Computed values

Formula, Space group, Case, Functional, Remark, Result
wet-etch step in which HF and H₃O⁺ in water jointly break the Ge-Si bond of the SiGe cluster model GeH₂(OH)-SiH₃, -, "3 further explicit waters, etchant at 1 mol/L, its parts already together, direct path with no adduct", ωB97M-V/SMD//B3LYP-D4, this method missed its lab check; the change with temperature is unreliable; ωB97M-V's barriers for Ge and SiGe are far above those from measured etch rates, "Gibbs free energy of activation ΔG‡ at 80 °C for the greatest climb from the reactants or any previously reached minimum 180.2 kJ/mol; log₁₀(k_TST/s⁻¹) per bond (80 °C, [preassociated etchant] = 1 M) -13.8"
a-InZnO (In:Zn = 1:2), -, "In atom (bonded to 6 O; 3.93 Å from the defect) at an O vacancy (charge +2; the missing O was bonded to 4 Zn; nearest metals Zn at 2.0 Å, Zn at 2.4 Å, Zn at 2.8 Å, Zn at 2.8 Å and Zn at 3.1 Å)", HSE06 on r2SCAN geometries, "such values missed their lab check, which had only other elements; a learned potential made the glass; includes a lasting rearrangement of the glass", ¹¹⁵In quadrupolar coupling constant C_Q -111 MHz
"hydroxylated monoclinic HfO2(001), with 7.6 bridging OH per nm²", -, "band of the bend of OH bonded to two Hf (the 3rd highest in wavenumber of 3 such; 4 modes per cell), 1.1 nm² cell", DFT (PBEsol), "not checked against measurements; less sure, as it couples to atoms that were held", IR band intensity per simulation cell (electric field along the surface normal) 0.4 km/mol
α-quartz GeO₂, P3₁21, "nearest-neighbor Al_Ge–F_O pair, charge +1, spin 1/2, about C1 symmetry, nucleus: Ge with 4 O at 1.73 to 1.75 Å, 4.03 Å from the atom with the most spin", DD-PBE0 on HSE06 geometries, "HSE06, which gave the structure, may spread the hole too far; the isotropic part lacks core polarization", a_iso(⁷³Ge) 1.72 MHz; anisotropic ⁷³Ge hyperfine coupling constant b (A∥ = a + 2b) -0.08 MHz
gas-phase ion-pair formation e⁻ + LaPhCl2 → LaPhCl⁺ + Cl⁻ + e⁻, -, -, CCSD(T)//ωB97X-D3(BJ), not checked against measurements, "E_th (thermochemical, 0 K) 7.06 eV"
TaAl₃, I4/mmm, "D022 structure, under a constant hydrostatic pressure of 4 GPa", RPBE, -, cell length a 3.844 Å; c 8.523 Å
IrSi, Pnma, "Ar migration by the interstitial mechanism, on the way Ar takes a site of Si and pushes that atom out, at the highest saddle for diffusion along [010], Ar next to 3 Ir and 4 Si, host Si displaced off the lattice sites", DFT (r2SCAN), -, lower vibrational energy ħω of Ar perpendicular to the migration path (host atoms fixed) 29 meV; energy ħω of the higher of the two Ar modes transverse to the diffusion path (frozen lattice) 39 meV
gas-phase ligand exchange Ti(N(CH3)2)3Cp + Si2H6 → TiH(N(CH3)2)2Cp + CH3N(CH3)SiH2SiH3, -, -, transition-state theory with Eckart tunneling on r2SCAN-D4//ωB97X-D3(BJ), not checked against measurements, log10 of the high-pressure-limit rate constant (cm³ molecule⁻¹ s⁻¹) at 100 °C -24.5; log10 of the high-pressure-limit rate constant (cm³ molecule⁻¹ s⁻¹) at 200 °C -22.8; log10 of the high-pressure-limit rate constant (cm³ molecule⁻¹ s⁻¹) at 300 °C -21.6; log10 of the high-pressure-limit rate constant (cm³ molecule⁻¹ s⁻¹) at 400 °C -20.8